At the DFT-PBEsol level, Cu4W (space group I4/m, No. 87) shows a second-order elastic constant C33 of 274.1 GPa, a second-order elastic constant C44 of 70.73 GPa, a ν (Hill average) of 0.410, a polycrystalline longitudinal sound velocity of 4.610 km s⁻¹, a polycrystalline transverse sound velocity of 1.796 km s⁻¹ and a Debye characteristic temperature from elastic data of 262.9 K.

According to DFT-r2SCAN, CsScSe2O8 (space group P-3m1, No. 164) (at the lattice parameters of ScTlSe2O8) has an average nearest-neighbor distance of 1.795 Å and an average Cs-site bond length (12 nearest neighbors) of 3.176 Å.

According to MACE-MPA-0 (machine-learned potential), CuMn4Hf5 (space group P4/mmm, No. 123) has a G_Hill of 70.02 GPa, a VRH Young's modulus of 176.5 GPa, a second-order elastic constant C11 of 227.6 GPa, a second-order elastic constant C12 of 67.12 GPa, a second-order elastic constant C13 of 77.77 GPa and a second-order elastic constant C33 of 204.6 GPa.

At the DFT-PBEsol level, CsGeBiBr6 (space group P312, No. 149) shows a G_Hill of 3.58 GPa, a VRH Young's modulus of 9.70 GPa, a second-order elastic constant C11 of 20.07 GPa, a second-order elastic constant C12 of 12.37 GPa and a second-order elastic constant C13 of 8.86 GPa.

According to PET-MAD-S 1.6 (machine-learned potential), SnAuSb (space group P4222, No. 93) has a V/N of 26.0 A^3/atom.

According to MEAM (force field), NiV8 (space group I4/mmm, No. 139) (remark: without LO-TO splitting) has a highest optical phonon frequency at Γ of 285 1/cm.

At the PET-OMAD-S (machine-learned potential) level, CuPdLa2 (space group P4/mmm, No. 123) shows an incompressibility of 67 GPa.

According to SCAN+rVV10, Pt2Ti2VS10 (space group P-3m1, No. 164) has a density of states within about 0.4 eV of the Fermi energy of 0.236 states/eV per atom, a spin polarization ratio near the Fermi energy of 51.14 % and a largest on-site spin moment of 1.274 μB.

At the DFT-r2SCAN level, IrFe2B3 (space group R32, No. 155) shows a density of states within about 0.2 eV of the Fermi energy of 0.436 states/eV per atom, a G_Hill of 158.7 GPa, a VRH Young's modulus of 406.8 GPa, a second-order elastic constant C11 of 446.4 GPa, a second-order elastic constant C12 of 230.6 GPa and a second-order elastic constant C13 of 194.1 GPa.

At the optB88-vdW level, La3Pd4Hg4 (space group Immm) shows a density of states within about 0.4 eV of the Fermi energy of 0.554 states/eV per atom.

According to DFT-HSE06, In2Rh8TiHf5 (space group P2/m, No. 10) (under biaxial strain of +2.4% in the (100) plane) has a calculated band gap of 0.00 eV.

At the DFT-r2SCAN level, Co4FeV3 (space group I4/mmm, No. 139) (remark: doubtful) shows a density of states within about 0.4 eV of the Fermi energy of 0.923 states/eV per atom and a largest on-site spin moment of 2.380 μB.

Experimentally, Ne (solid, Fm-3m) at ambient pressure has a density of 1.44 g/cm³ (24.56 K, at the triple point). According to HSE06+D3, Ne (neon) (space group Fm-3m, No. 225) (at 4.5 GPa) (remark: doubtful: two programs disagree under rVV10) has an a of 3.756 Å, a D_calc of 2.530 g/cc, an average nearest-neighbor distance of 2.656 Å and an average Ne-site bond length (12 nearest neighbors) of 2.656 Å.

At the PBEsol+DMFT level, Mn2C (space group I4/mcm) shows a maximum dynamically screened moment of a d shell in the paramagnetic state of 0.525 μB, a largest instantaneous d-shell magnetic moment of 2.013 μB and a quasiparticle mass enhancement of 1.629.

At the DFT (LDA) level, W2Nb2S7Se (space group P3m1, No. 156) (+5.4% [1-100]/[0001] shear strain) shows a density of states within about 0.4 eV of the Fermi energy of 0.379 states/eV per atom.

At the PBEsol+DMFT level, MgMnRh2 (space group Fm-3m) (remark: not the ground state) shows a maximum dynamically screened moment of a d shell in the paramagnetic state of 3.810 μB and a largest instantaneous d-shell magnetic moment of 3.939 μB.

According to MACE-MPA-0 (machine-learned potential), TaHf8 (space group I4/mmm, No. 139) has a second-order elastic constant C44 of 44.53 GPa, a ν (Hill average) of 0.412, a polycrystalline longitudinal sound velocity of 3.321 km s⁻¹, a polycrystalline transverse sound velocity of 1.287 km s⁻¹ and a Debye characteristic temperature from elastic data of 155.6 K.

According to CHGNet 0.3.0 (machine-learned potential), ZnO (zinc oxide) (space group R3m, No. 160) (under biaxial strain of -1% in the (10-10) plane) has an E_strained − E_unstrained of 1.099 meV per atom and a direction-averaged in-plane stress σip (positive for tension) of -1.447 GPa.

At the HSE06+D3(BJ) level, C6H4BCl3N2Se (space group C2/m, No. 12) (at 6 GPa) shows an average electron effective mass of 2.03 m0.

According to AM05, Ca2CuF8 (space group C2/m) (+3% biaxial strain in the (010) plane) has a net spin moment of 0.00 Bohr magnetons per atom.

At the MACE-MPA-0 (machine-learned potential) level, ordered Mo0.5W0.5C (space group P-6m2, No. 187) (at the lattice parameters of NbMoC2) shows a second-order elastic constant C44 of 115.5 GPa, a ν (Hill average) of 0.295, a polycrystalline longitudinal sound velocity of 6.893 km s⁻¹, a polycrystalline transverse sound velocity of 3.719 km s⁻¹ and a Debye characteristic temperature from elastic data of 556.1 K.

According to DFT-PBEsol, URh2Ga2 (space group Fmmm) has a density of states within about 0.4 eV of the Fermi energy of 1.518 states/eV per atom and a largest on-site spin moment of 2.017 μB.

At the DFT-r2SCAN level, Cr5Te4 (space group I4/m, No. 87) (remark: doubtful: it includes the strain energy of another functional's geometry) shows a formation energy per atom of 0.12 eV per atom.

According to DFT-HSE06, YF3 (yttrium fluoride) (space group Pmmn, No. 59) (remark: doubtful) has an average electron effective mass of 2.53 m0.